First-principles data

a-InGaZnO4 obtained at a quenching rate of 3 K ps⁻¹, O atom (neighbours Ga at 1.84 Å (which has 3 O), Zn at 1.93 Å (4 O), In at 2.10 Å (6 O); 3.04 Å from the defect) at an O vacancy (charge +1; the missing O was bonded to 2 Ga and 1 Zn; nearest metals Ga at 1.6 Å, Zn at 1.7 Å, Ga at 2.1 Å, Zn at 3.6 Å and Zn at 3.6 Å) | HSE06 on r2SCAN geometries (remark: not checked against measurements; a learned potential made the glass; this form is never the stable one in HSE06) | ¹⁷O isotropic hyperfine coupling constant: -39.8 MHz | ¹⁷O hyperfine coupling A_xx (smallest-magnitude principal value): -28.6 MHz | ¹⁷O hyperfine coupling A_yy (intermediate-magnitude principal value): -29.1 MHz | largest-magnitude ¹⁷O A-tensor principal component: -61.7 MHz